Simulation summary

Compound & Symmetry & System & Method & Remark & Result \\
\hline
AlInSc$_2$N$_4$(11$\bar{2}$0) slab & P3m1 & 8.7 Å thick & PET-OMAD-S+D3(BJ) (machine-learned potential) & - & specific surface energy 1.89 J/m² \\
ZrHfSe$_6$ & Pm & two-dimensional (2D) nanosheet, layer count 2 & DFT (LDA) & doubtful & density of states within about 0.2 eV of the Fermi energy 0.143 states/eV per atom \\
Bi2GaSbTe6 & Cm & - & DFT (PBEsol) & - & mean atomic volume 30.8 A^3/atom \\
Mg3Zn2O5 & I4/mmm & - & DFT (PBEsol) & - & a 2.997 Å; c-axis length 21.17 Å; density 4.956 g/cm3; ⟨d$_{NN}$⟩ 2.105 Å; separation of the closest pair of atoms 2.094 Å \\